Calculated properties

baddeleyite (O2Zr), point defect Tc_{Zr}, charge -3, spin 1, about C1 symmetry, nucleus: O with 1 Tc at 2.07 Å and 3 Zr at 2.09 to 2.25 Å, 2.07 Å from the atom with the most spin by PBEsol on HSE06 geometries (remark: this charge is never the stable one; the ground state is unsure) => isotropic ¹⁷O hyperfine constant A_iso -3.36 MHz, anisotropic ¹⁷O hyperfine coupling constant b (A∥ = a + 2b) 2.79 MHz, ¹⁷O quadrupole coupling constant -1.96 MHz, atomic spin population (Voronoi partitioning) 0.076 electrons
zircon (O4SiZr), N_{O}–Y_{Zr} complex, charge 0, spin 1, about Cs symmetry, nucleus: Y with 7 O at 2.20 to 2.38 Å and 1 N at 2.69 Å, part of the defect, 2.69 Å from the atom with the most spin by HSE06 (remark: the isotropic part lacks core polarization) => ⁸⁹Y principal hyperfine coupling constant (smallest in magnitude) -1.73 MHz, intermediate-magnitude principal component of A(⁸⁹Y) 1.79 MHz, ⁸⁹Y principal hyperfine coupling constant (largest in magnitude) 1.81 MHz